Task: estimate the DFT-r2SCAN result for Ca₂Pt₂GaSn₃ (#8).
Answer: D(EF) with spin-orbit interaction 0.32 per eV per atom

Task: estimate the DFT-r2SCAN result for YHfZn₁₇ (#160).
Answer: D(EF) with spin-orbit interaction 0.18 per eV per atom and cohesive energy Ec including the spin-orbit interaction 2.05 eV/atom

Q: What does DFT-r2SCAN give for Pt₁₁Ga₅ (#10)?
A: The D(EF) with spin-orbit interaction is 0.32 per eV per atom.

Q: What does DFT-r2SCAN give for Ba₆Ir₂In (#71)?
A: The D(EF) with spin-orbit interaction is 0.55 per eV per atom.

Q: What does DFT-r2SCAN give for Sr₃In₂Sn₉ (#71)?
A: The D(EF) with spin-orbit interaction is 0.44 per eV per atom.

Task: estimate the DFT-r2SCAN result for TiW₃Fe₈ (#156).
Answer: D(EF) with spin-orbit interaction 0.87 per eV per atom and cohesive energy Ec including the spin-orbit interaction 5.28 eV/atom

Task: estimate the DFT-r2SCAN result for Rh4PtGa (Cmmm).
Answer: D(EF) with spin-orbit interaction 1.05 per eV per atom

Q: What does DFT-r2SCAN give for Hf₂FeCoIr₂Al₂ (#115)?
A: The D(EF) with spin-orbit interaction is 0.13 per eV per atom and the cohesive energy Ec including the spin-orbit interaction is 5.95 eV/atom.